DFT results

Compound, Space group, Case, Method, Remark, Result
Nb3Te, No. 223, "lithium dopant on a niobium site (Li_Nb), sublattice concentration 1/24", PBEsol, -, N(E) within ~0.4 eV of E_F 0.553 states/eV per atom
(101)-oriented Nb5Ir4Pd surface, No. 123, 11.2 Å thin film, r2SCAN+SOC, -, work function φ 4.13 eV
(010)-oriented LiAlSe2 surface, No. 33, 8.3 Å thin film, r2SCAN, -, E_vac − E_CBM 2.94 eV
GaBAs2, P3m1, -, r2SCAN, -, lattice constant a 3.675 Å; c 6.178 Å
WMo2S3Se3, P3m1, "Ta substituting for Mo (next to 3 S and 3 Se), 1 in 8", vdW-DF2, doubtful: it includes the strain energy of another functional's geometry, energy of substitution -0.67 eV
ScCu8Sn3, No. 156, -, HISS, -, N(E) within ~0.4 eV of E_F 0.266 states/eV per atom
(010)-oriented Cu2NiO3 surface, No. 59, 14.0 Å thin film, r2SCAN, not the ground state, net magnetic moment μ 0.49 μB/atom
Sc2Ni3Si, P63/mmc, "(10-10) surface, 12.8 Å film", r2SCAN, -, work function φ 3.67 eV